Simulation summary

Compound; Symmetry; Theory; Compression modulus [GPa]
CSc3Zn; Pm-3m, #221; r²SCAN; 100
ThW6S8; R-3; r²SCAN; 110
AgBr8C4Hf8; P-3m1, #164; GGA-PBEsol; 49
Ba6Zn2Ta3WO18; I4/mmm; r²SCAN; 145
ordered Hf0.5Zr1.5Pd; P4mm, #99; r²SCAN; 126
filled beta-Mn-type CMo3Re2; -; GGA-PBEsol; 334
B2AsP; I-42d; r2SCAN+rVV10; 158
TbMg2Ni; Cmcm; r²SCAN; 61
N2YZr; R-3m, #166; GGA-PBEsol; 218
CdLa3P3Te; R3m, #160; r²SCAN; 64
Ni18Pd3Ta7; C2/m, #12; r²SCAN; 240
half-Heusler CoSnTa; F-43m, #216; GGA-PBEsol; 182
IInSn2Te2; Cmcm, #63; r2SCAN+rVV10; 24
Pt4CuAl; Cmmm; r²SCAN; 235
Mg24HgZn7O32; P-42m; r²SCAN; 170
In2KPt2; I4/mmm, #139; r2SCAN+rVV10; 37
BaC2Si4ThW4; P4/mmm, #123; r²SCAN; 157
AlPt2Zn; P21, #4; r2SCAN+rVV10; 198
Cl2GeSi4; P-3m1, #164; r2SCAN+D4; 36
ordered In0.75Ga0.25N; P63mc, #186; r2SCAN+rVV10; 156
N3Sc2Ti; I4/mmm, #139; r²SCAN; 235
Ti7C5As4; R-3m; r²SCAN; 181
KNa11BiNb3O16; P1; r²SCAN; 65
Hf3In6N13Zr6; P2/m, #10; GGA-PBEsol; 129